Computed values

aqueous Ti-O scission with H$_{3}$PO$_{4}$ as the etching species (Ti(OH)$_{3}$-OTi(OH)$_{3}$ cluster for TiO$_{2}$), +2 explicit H₂O, c(etchant) = 1 mol/L, metal first coordinates the entering group, alternative to the most favorable path found by ωB97M-V/SMD//B3LYP-D4 (remark: this method missed its lab check; the metal has fewer neighbors than in many solids, so may react far more easily than its film; the metal may hold too few waters; ωB97M-V's barriers on metals are below measured ones; forms with a further bridge, which can be much lower, were left out) → Gibbs free energy of activation ΔG‡ at 25 °C for the greatest climb from the reactants or any previously reached minimum 57.1 kJ/mol
a single W adatom on bare TiN(111), ending in Ti by transition-state theory on rev-vdW-DF2 (remark: the same calculation in r2SCAN+rVV10 missed its lab check on barriers; the program warned about an electronic state) → single-path hopping rate in the most favorable direction at 25 °C 2.1e+08 s⁻¹, single-path hopping rate in the most favorable direction at 100 °C 1.3e+09 s⁻¹, single-path hopping rate in the most favorable direction at 250 °C 1e+10 s⁻¹, single-path hopping rate in the most favorable direction at 400 °C 3.2e+10 s⁻¹
RuAl(110)/SiO$_{2}$(0001) coincidence interface (α-quartz, O-terminated), P on Al site, areal solute density 1/1.26 nm⁻², commensurate 10:6 surface cells, θ = 0°, ε(SiO$_{2}$) = 1.1%, -1% by RPBE (remark: the same calculation in r2SCAN missed its lab check; an idealized interface, with no sites tried inside the SiO2; the partner has distorted; the host has moments that may be an artifact; the interface was relaxed in a higher electronic state; the conductor would break within itself first; the fracture surfaces are metastable; the bare oxygen-rich face may have a lower form) → ΔW$_{sep}$ per solute atom (Rice-Wang), solute on the RuAl fracture surface, negative for embrittlement -0.20 eV
oxygen vacancy near the interface of silicon (001) with HfO$_{2}$, 1.1 Å into the amorphous HfO2 from interface 1, the upper (001) face of Si against HfO2, total charge 0, reaction: the O vacancy + H2 → 2 H on its cations by HSE (remark: one path at one site in one model; the bonds that change differ from those named; an end point may not be fully relaxed; the reactants have a lower arrangement; not checked against measurements) → initial-state energy on the reaction path, measured from the bare neutral site and isolated H$_{2}$ 0.45 eV
AbbA BaaB-stacked GaSe-type In$_{2}$SeTe bilayer, upper layer Se-In-In-Te and lower layer Te-In-In-Se from the bottom, bottom-up stacking notation, uppercase anions by DFT-LDA (remark: not checked against measurements) → vertical distance between the nearest atomic planes of adjacent layers 2.892 Å, frequency of the shearing vibration between rigid layers 12.7 cm-1, interlayer breathing mode frequency in the rigid-layer approximation 24.4 cm-1
amorphous In-Ga oxide (In:Ga = 1:2), O atom (bonded to 1 In and 2 Ga at 1.80 to 2.22 Å), defect-free, quenched sample 8 by HSE06 on r2SCAN geometries (remark: such values missed their lab check; a learned potential made the glass) → ¹⁷O C_Q 4.49 MHz
a-SiO$_{2}$ surface at a coverage of 4.1 OH/nm², band of the Si-O stretch of OH bonded to Si (mixed with the bend of OH bonded to Si; the highest in wavenumber of 3 such; one mode per cell) at the reacting site after the step O-H* + HfCl4 → O-HfCl3* + HCl, cell covering 1.5 square nanometres by r2SCAN+rVV10 (remark: not checked against measurements; one small patch, and a learned potential made the glass; the product may have lower forms) → integrated IR absorption intensity per cell, polarised along the surface normal 2.7 km/mol
amorphous In-Ga-Zn-O (In:Ga:Zn = 1:3:6), random atom, pristine by r2SCAN ΔSCF (remark: not checked against measurements; a learned potential made the glass) → O 1s ⟨ΔE$_{b}$⟩ over 64 sites (zero at the mean O binding energy of the film without defects) -0.04 eV, O 1s core-level binding energy shift relative to the O average in the defect-free film (minimum over 64 sites) -1.23 eV, highest O 1s core-level shift among 64 sites, relative to the mean O 1s binding energy of the defect-free film 1.30 eV, 1-standard-deviation spread of the O 1s XPS chemical shift over 64 sites 0.45 eV, average O 1s BE shift for the 8 sites with 2 Ga and 1 Zn nearest neighbors (vs. the O mean in the defect-free film) 0.41 eV, average O 1s BE shift for the 3 sites with 2 Ga and 2 Zn nearest neighbors (vs. the O mean in the defect-free film) 0.66 eV
hexagonal Co (space group P6$_{3}$/mmc), (0001) cleavage through a layer of substitutional Hf on Co sites, 4.78 Hf atoms/nm² (1 per 4 primitive surface cells), charge-neutral supercell, cleaved between atomic layers 1.98 Å apart by r2SCAN on rescaled PBEsol geometries (remark: not checked against measurements) → W$_{sep}$(with Hf) − W$_{sep}$(pure) per Hf atom for rigid cleavage -0.18 eV, maximum traction under rigid separation (estimated at the PBEsol peak-traction opening) 32.0 GPa, relative change in cohesive strength vs. the pure crystal (estimated at the separation where the PBEsol traction peaks) -8.0 %
ferroelectric Pca2_1 ZrO$_{2}$(001) film sandwiched between Ti-terminated TiN(111) electrodes under short-circuit conditions, 8 cation planes thick, rock-salt TiN strained to fit the film, abrupt single-domain model, polarization counted from cubic fluorite, with 1/2 O added and 1/2 H added for each outermost cation at its top interface, at the top electrode by LDA on r2SCAN+rVV10 geometries (remark: the same calculation in r2SCAN+rVV10 missed its lab check; a band edge is near the Fermi level in r2SCAN+rVV10, so carriers may spill into the film; electrons in the film probably pin an interface's barrier; includes any change in the interface's bonding) → ΔΦ$_{B}$ for electrons (P away from electrode − P toward electrode) 0.11 eV
orthorhombic Ni2 Si1 (space group Pnma), P bound to the Ni vacancy, P at V_Ni, lowest-energy of the inequivalent Ni sites, CN = 8 Ni, one Si shifted from its own sublattice to an Ni site, E$_{f}$ of V_Ni included, μ_P from P2 gas, μ_Ni from pure Ni by r2SCAN+rVV10 on rescaled r2SCAN geometries (remark: not checked against measurements) → dissolution energy neglecting zero-point vibrations 0.89 eV, solution energy including r2SCAN zero-point energy 0.93 eV
O vacancy near the SiO$_{2}$/Si$_{0.75}$Ge$_{0.25}$(001) interface, Si$_{0.75}$Ge$_{0.25}$ coherently strained to Si, 5.7 Å into the amorphous SiO2 from interface 1, total charge 0, reaction: Si-Si + a free H atom → Si• + H-Si, or a bridge of H by HISS + transition-state theory with a kT/h prefactor (remark: one path at one site in one model; may include a change elsewhere in the stack; not checked against measurements) → log10 of the ZPE-corrected reverse rate constant in s⁻¹ at 125 °C -11.0, log10 of the ZPE-corrected reverse rate constant in s⁻¹ at 400 °C -1.0
cubic ordered Mg$_{0.125}$Zn$_{0.875}$Se (space group F$\bar{4}$3m), point defect In$_\text{Zn}$, ordered alloy, 4-fold Se-coordinated 4b site, mean host bond length 2.47 Å, optimal growth conditions for incorporation on this site, μ(In) = 0 eV and μ(Zn) = -0.34 eV with respect to the elements by r2SCAN with HSE06 band edges (remark: not checked against measurements) → formation energy in the +1 charge state with the Fermi level at the valence band maximum -1.25 eV, formation energy in the -1 charge state with the Fermi level at the valence band maximum 3.96 eV, formation energy for E$_{F}$ in the middle of the band gap 0.00 eV
gas-phase RhH(CO)$_{3}$ + Cl$_{2}$ → RhHCl$_{2}$(CO)$_{3}$ oxidative addition transition state, on the singlet surface by ωB97X-D3(BJ) (remark: spin-contaminated) → imaginary frequency ν‡ (absolute value) 1756 cm-1, q$_{Hirshfeld}$ (first reactant fragment) 0.07 e, absolute net spin density on the first-reactant fragment 0.28
monoclinic Ga$_{2}$O$_{3}$, point defect Pd$_\text{Ga}$, octahedral Ga position, defect charge +1, N$_{defect}$ = 1 x 10^20 cm^-3, carrier scattering of phonons omitted by PBEsol (partly with r2SCAN force constants) + T-matrix and Boltzmann transport (remark: the same calculation in r2SCAN missed its lab check on dopants that give free carriers; the defect's scattering is probably a little low) → average rate of phonon scattering by defects at 1.5 THz from bond-stiffness changes alone 0.79 ns⁻¹, average rate of phonon scattering by defects at 2 THz from bond-stiffness changes alone 3.2 ns⁻¹, average rate of phonon scattering by defects at 3 THz from bond-stiffness changes alone 12 ns⁻¹, average rate of phonon scattering by defects at 4 THz from bond-stiffness changes alone 33 ns⁻¹, average rate of phonon scattering by defects at 6 THz from bond-stiffness changes alone 56 ns⁻¹
CO(ads) on a-Ta$_{2}$O$_{5}$, OH site density 4.7 /nm², molecular adsorption, coverage 0.79 nm⁻² by r2SCAN+rVV10 (remark: one small patch, and a learned potential made the glass; the surface is metastable, as it has a lower form) → adsorption-induced deformation energy of the surface 0.10 eV, E(adsorbate in adsorbed geometry) − E(relaxed free adsorbate) 0.00 eV, interaction energy between the distorted adsorbate and distorted surface -0.50 eV, nonlocal dispersion contribution to the adsorption energy -0.13 eV, ΔZPE_ads 0.05 eV, highest normal-mode wavenumber of the adsorbate in the harmonic approximation 2215 cm-1